Compound  Space group  Case  Theory  Surface energy per unit area [J/m²]
V8Ni  I4/mmm  (100) surface, 8.7 Å film  MEAM (force field)  2.6